Simulation summary

formula  system  theory  remark  kB T² d ln k/dT for the reaction from the adsorbed state at 250 °C [eV]  log₁₀ of the Arrhenius prefactor for the surface reaction starting from the adsorbed state, in s⁻¹, at 250 °C  log k (base 10, k in s⁻¹) for the surface reaction from the adsorbed state at 250 °C  common logarithm of the rate coefficient for the reverse process (per second) at 250 °C  log10(forward TOF / s⁻¹) at 250 °C, without the back reaction
methyl-terminated amorphous SiO2 with residual OH (2.8 Si-CH3 and 1.4 OH per nm²), a model of SiOCH  reaction O-H* + Ru(chd)(CO)3 → O-Ru(CO)3(chd·H)* (Ru(chd)(CO)3 = tricarbonyl(1,3-cyclohexadiene)ruthenium), lateral cell area 1.45 nm², under 10 Pa of gas  transition-state theory on r2SCAN+rVV10  this method missed its lab check on sticking probabilities; one patch of a glass that a learned potential made; the slab may have a lower form  1.25  11.8  -0.3  3.3  -8.9